Ti2IClBr4 in Pm, at the lattice parameters of Zr2IClBr4 by rev-vdW-DF2 => calculated smallest direct gap 0.280 eV
Nb2VRh in P4/mmm by PET-OMat-S (machine-learned potential) (remark: without LO-TO splitting) => highest-frequency Γ mode without LO–TO splitting 276 cm-1
ZrSn2SSe5 in P3m1 by HSE06 => calculated smallest direct gap 1.652 eV
Mg4CdZnSe6 in P2/m by HISS => calculated smallest direct gap 2.204 eV
Li2AgIrCl6 in P-3m1 by HSE06 => ρ 2.927 g cm⁻³, avg. NN distance r_NN 2.380 Å, lattice parameter a 7.025 Å, c 6.989 Å, ⟨d⟩ from the Li site to its 9 NNs 3.472 Å
Mn2CoZn in P4mm, pressure: 5 GPa by LDA => magnetic moment 1.48 μ_B/atom
KRbTe in F-43m by PET-OMAD-S (machine-learned potential) => enthalpy of formation -0.99 eV atom⁻¹
LaCuAl2Ga in I4mm, (001) plane strained biaxially by -3% by r²SCAN => lattice parameter a 4.113 Å, c 11.07 Å, ρ 5.780 g cm⁻³, avg. NN distance r_NN 2.600 Å, minimum first-shell coordination distance d_min of Al 2.470 Å, distance from aluminum to the furthest atom in its first coordination sphere 2.909 Å
CdPbF6 in R-3, -1.5% biaxial strain in the (0001) plane by r²SCAN => E_strain 0.405 meV per atom, half-trace of the in-plane stress tensor (compression negative) -0.298 GPa
Ti2VCN2 in Cm by GGA-PBEsol => enthalpy of formation -1.05 eV atom⁻¹
Ga3NAs2 in P3m1 by GGA-PBEsol (remark: without LO-TO splitting) => highest-frequency Γ mode without LO–TO splitting 599 cm-1
ordered Mg0.5Cd0.5O in R-3m by HSE06 => calculated smallest direct gap 3.386 eV
VMo2N3 in R32 by r²SCAN => cell volume per atom 9.6 Å³/atom
Al5B2P2N5 in R3m by PET-MAD-S 1.6 (machine-learned potential) => cell volume per atom 11.1 Å³/atom
Cd4Zn2Se5Te in P3m1, pressure: 1 GPa by r²SCAN => min. optical phonon freq. at Γ (imag. as negative) 20.90 cm-1
MgFe2O3 in C2/m, at 4.5 GPa by r²SCAN+rVV10 (remark: not the ground state) => magnetic moment 0.00 μ_B/atom